First-principles data

At the DFT-LDA level, Zr_Hf in hexagonal HfN₂W (P-6m2, hexagonal) (25% Zr doping) shows a density of states within about 0.4 eV of the Fermi level of 0.189 states/eV per atom.
At the PET-MAD-S 1.6 (machine-learned potential) level, the (11-20) surface of B2AsSb (R3m) (7.0 Å film) shows a surface energy of 1.35 J/m2.
At the vdW-DF level, V_Ge⁰ (site 3 of 3) in trigonal ordered Ge₀.₃₇₅Si₀.₆₂₅ (P3m1, trigonal) (Ge-rich limit, 32-atom supercell) (remark: doubtful: it includes the strain energy of another functional's geometry) shows a formation energy of 2.39 eV.
According to PET-MAD-S 1.6 (machine-learned potential), P substituting for C (site 2 of 3) in Ti8C5 (R-3m) (1 in 10) has a substitution energy of 0.37 eV.
According to GGA-PBEsol, the (10-10) surface plane of trigonal NiSn₂Zn (P-3m1, trigonal) (slab thickness = 3.6 Å) has a work function of 4.31 eV.
According to DFT-LDA, the (100) surface of Ge2Si (Pmn21) (7.8 Å film, hydrogen-capped) has an electron affinity of 3.53 eV.
According to r2SCAN meta-GGA, the (110) surface plane of tetragonal CoFeMnPt (P4mm, tetragonal) (slab thickness = 8.2 Å) (remark: doubtful: it includes the strain energy of another functional's geometry) has a surface energy of 2.07 J/m2.
According to HSE06 hybrid DFT, rhombohedral AlGa₂InO₆ (R3, rhombohedral) has a calculated band gap of 4.43 eV.
At the GGA-PBEsol level, V_Ti⁰ (site 1 of 2) in rhombohedral GePt₂SiTi₂ (R3m, rhombohedral) (24-atom simulation cell) shows a mean outward shift of the defect site's first shell of neighbours of 0.011 Å and a largest shift of a host atom of 0.045 Å.
According to SCAN, the (11-20) surface plane of 211 MAX phase AlCV₂ (slab thickness = 4.3 Å) has a density of states within about 0.2 eV of the Fermi level of 0.463 states/eV per atom.
At the revTPSS level, P_Hg⁰ in rhombohedral HgK₄P₂ (R-3m, rhombohedral) (28-atom simulation cell) shows a calculated widest gap near the Fermi level of 0.612 eV and a calculated gap between filled and empty levels of 0.424 eV.
According to PBE0@PBE, an isolated sheet of monoclinic AlCl₃ (C2/m, monoclinic) (4 layers thick) has a calculated smallest direct gap of 7.572 eV.
According to vdW-DF-C09, hexagonal graphite (C) has a calculated gap between filled and empty levels of 0.000 eV.
At the revPBE+D3(BJ) level, the (0001) surface plane of β-N₄Si₃ (slab thickness = 5.8 Å) shows an electron affinity of 3.67 eV. Measurements on N4Si3 (amorphous) find an electron affinity of 2.1 eV.
According to GGA-PBEsol, the (001) surface plane of monoclinic MgNiTe₄ (P2₁/c, monoclinic) (slab thickness = 13.4 Å) has a work function of 4.53 eV.
According to GGA-PBE, the (11-20) surface plane of trigonal C₂GePb₃ (P3m1, trigonal) (slab thickness = 6.0 Å) has a mean distance to the nearest neighbour of 2.128 Å, a distance between the film's outermost nuclei of 5.199 Å and a shortest distance between two atoms of 1.274 Å.
According to GGA-PBEsol, an isolated sheet of Pb₃S₂Se₂Sn has a formation energy of -0.41 eV/atom.
At the GGA-PBEsol level, the (100) surface of InGaAl2N4 (I-4) (11.4 Å film) shows a surface energy of 2.63 J/m2.
According to rev-vdW-DF2, V_Ge⁰ (next to 2 Ge and 2 Sn) in tetragonal ordered Sn₀.₂₅Ge₀.₇₅ (P-4m2, tetragonal) (Ge-rich limit, 32-atom supercell) (remark: doubtful: it includes the strain energy of another functional's geometry) has a formation energy of 1.08 eV.
At the GGA-PBEsol level, the (100) surface of Li2Sr2CTe (Pmn21) (6.2 Å film) shows a mean distance to the nearest neighbour of 2.428 Å, a distance between the film's outermost nuclei of 6.342 Å and a shortest distance between two atoms of 1.295 Å.
At the PBE0@PBE level, the (100) surface plane of monoclinic AuNaO₂ (C2/m, monoclinic) (slab thickness = 6.0 Å) shows a calculated smallest direct gap of 4.008 eV.
At the DFT-LDA level, an isolated sheet of monoclinic Se₄SnZr (P2/m, monoclinic) (1 monolayer) shows a density of states within about 0.2 eV of the Fermi level of 0.230 states/eV per atom.
According to GGA-PBEsol, the (10-10) surface plane of rhombohedral CoRh (R-3m, rhombohedral) (slab thickness = 6.0 Å) has a magnetic moment of 1.19 μB/atom.
According to DFT-LDA, tetragonal IrO₂ (P4₂/mnm, tetragonal) has a formation energy of -1.27 eV/atom. Measurements on IrO2 (P42/mnm) find a formation enthalpy of -250 kJ/mol.